Simulation summary

1. 4H-SiC, vanadium dopant on a Si site complexed with an interstitial F atom, 4H polytype, charge +1, spin 1/2, on the quasi-cubic site of Si, about C1 symmetry, nucleus: Si with 4 C at 1.82 to 1.97 Å and 1 V at 2.57 Å, 2.57 Å from the atom with the most spin: DD-PBE0 on HSE06 geometries (remark: the isotropic part lacks core polarization) isotropic hyperfine constant a(²⁹Si) -18.2 MHz, b(²⁹Si) (A∥ = a + 2b) -0.55 MHz
2. Si, Ag substitutional, charge +1, spin 1, about Cs symmetry, nucleus: Si with 4 Si at 2.34 to 2.38 Å, 6.09 Å from the atom with the most spin: r2SCAN on HSE06 geometries (remark: the ground state is unsure; the isotropic part lacks core polarization) isotropic hyperfine constant a(²⁹Si) -4.11 MHz, b(²⁹Si) (A∥ = a + 2b) -1.34 MHz
3. sinoite (Si$_{2}$N$_{2}$O), N–O defect pair (N$_\text{O}$–O$_\text{N}$), charge +1, spin 1/2, about C1 symmetry, nucleus: Si with 4 N at 1.70 to 1.72 Å, 1.7 Å from the atom with the most spin: HSE06 (remark: the isotropic part lacks core polarization) isotropic hyperfine constant a(²⁹Si) 29.7 MHz, b(²⁹Si) (A∥ = a + 2b) -0.92 MHz
4. β-Si$_{3}$N$_{4}$, C–Ti defect pair (C$_\text{Si}$–Ti$_\text{Si}$), charge -1, spin 1/2, about Cs symmetry, nucleus: Si with 4 N at 1.67 to 1.75 Å, 3.01 Å from the atom with the most spin, mean of 2 alike: PBEsol on HSE06 geometries (remark: the isotropic part lacks core polarization) isotropic hyperfine constant a(²⁹Si) -26.8 MHz, b(²⁹Si) (A∥ = a + 2b) -1.75 MHz
5. alpha-quartz SiO$_{2}$ (space group P3$_{2}$21), Zr–Zr defect pair (Zr$_\text{Si}$–Zr$_\text{Si}$), charge +1, spin 1/2, about C1 symmetry, nucleus: Si with 4 O at 1.59 to 1.63 Å, 3.5 Å from the atom with the most spin: HSE06 (remark: the isotropic part lacks core polarization) isotropic hyperfine constant a(²⁹Si) 2.87 MHz, b(²⁹Si) (A∥ = a + 2b) -0.38 MHz
6. hafnon (HfSiO$_{4}$), P–Ti defect pair (P$_\text{Si}$–Ti$_\text{Hf}$), charge -3, spin 1, about C1 symmetry, nucleus: Si with 4 O at 1.60 to 1.63 Å, 3.49 Å from the atom with the most spin: PBEsol on HSE06 geometries (remark: the isotropic part lacks core polarization) isotropic hyperfine constant a(²⁹Si) -6.33 MHz, b(²⁹Si) (A∥ = a + 2b) -0.33 MHz
7. zinc-blende Si$_{0.5}$Ge$_{0.5}$, Hg dopant on a Si site, an ordered alloy, charge 0, spin 1, about C3v symmetry, nucleus: Si with 4 Ge at 2.40 Å, 5.97 Å from the atom with the most spin, mean of 6 alike: PBEsol on HSE06 geometries (remark: the ground state is unsure; the isotropic part lacks core polarization) isotropic hyperfine constant a(²⁹Si) -3.32 MHz, b(²⁹Si) (A∥ = a + 2b) -1.20 MHz